* Tl2Na2OBr2 (space group I4/mmm, #139): PBE+D3(BJ) direction-averaged hole mass m_h (harmonic mean) 0.551 m₀
* BaRhAgAs2 (space group I-4m2, #119), -3% biaxial strain in the (001) plane: PBE lattice parameter a 4.297 Å, unit cell dimension c 12.32 Å, calculated density 7.272 g/cm^3, average distance from each atom to its closest neighbor 2.745 Å, shortest bond length from As to its first coordination sphere 2.563 Å, longest center-to-vertex distance in the As coordination polyhedron 2.563 Å
* Mg4SnSiO8 (space group P3m1, #156): r2SCAN atomic volume 11.2 Å³ per atom
* CaCu2Si2 (space group I4/mmm, #139), at 2 GPa: LDA N(E) within ~0.2 eV of E_F 0.294 states/eV per atom
* MoReS4 (space group P-6m2, #187): rev-vdW-DF2 formation energy -0.70 eV per atom
* LaFeLu2O6 (space group Amm2): PW91 (remark: doubtful) direction-averaged hole mass m_h (harmonic mean) 2.424 m₀
* BaCaMg4P4 (space group P2/m, #10): PBEsol average electron effective mass 0.36 m₀
* P2Se5 (space group Fdd2, #43): PBE+D3(BJ) formation energy 0.15 eV per atom